Simulation summary

- KZrF5 (100) in Immm, 10.4 Å film: r2SCAN+D3(BJ)-ATM conduction band minimum below the vacuum level 1.95 eV
- CuGa2Te4 in I-42m, neutral gallium on the tellurium site, 35-atom cell: N12 D(E) averaged from about 0.4 eV below to about 0.4 eV above EF 0.379 states/eV per atom
- ordered BaSe0.25Te0.75 in Cmmm: HSEsol (remark: doubtful) effective mass of electrons 0.37 m0
- V2RhPd2 (001) in I4/mmm, 9.4 Å film: vdW-DF3-opt1 work function 4.65 eV
- ScPd7Ga2 (100) in I4/mmm, 6.0 Å film: HSE06 D(E) averaged from about 0.2 eV below to about 0.2 eV above EF 0.285 states/eV per atom
- Sr2Ca in I4/mmm: HSE12 D(E) averaged from about 0.2 eV below to about 0.2 eV above EF 1.040 states/eV per atom
- Ga2Al2B3P7 in Cm, neutral gallium on the aluminum site (site 1 of 2), 42-atom cell: r2SCAN average nearest-neighbor outward relaxation at the defect site -0.004 angstrom, maximum host-atom displacement Δr_max 0.006 angstrom
- ordered Hf0.75Zr0.25Si2 in Cm: WC (remark: doubtful: it includes the strain energy of another functional's geometry) alloy formation enthalpy from the Cmcm parent compounds HfSi2 and ZrSi2 -0.663 meV/atom
- tantalum carbosulfide (Ta2CS2), neutral sulfur vacancy in a sheet, 35-atom cell: r2SCAN+SOC D(E) averaged from about 0.4 eV below to about 0.4 eV above EF 0.245 states/eV per atom
- Zr3CN in Imm2: PBEsol D(E) averaged from about 0.4 eV below to about 0.4 eV above EF 0.434 states/eV per atom, Voigt–Reuss–Hill shear modulus 118.9 GPa, Hill-averaged Young's modulus 292.1 GPa, alloy formation enthalpy from the Immm parent compounds Zr3N2 and Zr3C2 -21.10 meV/atom, Poisson's ratio (Voigt–Reuss–Hill average) 0.229, aggregate compressional wave velocity VP 7.099 km s⁻¹
- MgRh2NiC in P4/mmm, neutral rhodium vacancy, 30-atom cell, from the pure elements: HSE06 (remark: doubtful: it includes the strain energy of another functional's geometry) defect formation energy 2.16 eV
- rutile VO2 in P42/mnm, (100) surface, 6.8 Å film: PBEsol D(E) averaged from about 0.2 eV below to about 0.2 eV above EF 0.463 states/eV per atom, near-EF spin polarization 70.61 %, largest single-site spin moment (m_max) 1.057 μ_B
- Mg14GaSn in P-6m2, neutral Sn-on-Mg antisite (next to 1 Ga, 10 Mg and 1 Sn), 32-atom cell: LDA D(E) averaged from about 0.4 eV below to about 0.4 eV above EF 0.415 states/eV per atom
- Pd3Cu5 in Cmmm, neutral copper vacancy (site 3 of 3), 32-atom cell: SG4 D(E) averaged from about 0.4 eV below to about 0.4 eV above EF 0.608 states/eV per atom
- PbSnRu2O6 in R3, vanadium incorporated on the ruthenium sublattice (site 1 of 2), 1 in 6: vdW-DF-cx (remark: doubtful: it includes the strain energy of another functional's geometry) substitution energy E_sub -4.73 eV
- Ti2In in P63/mmc, (11-20) surface, 9.4 Å film: LDA (remark: doubtful: it includes the strain energy of another functional's geometry) E_surf 1.78 J/m²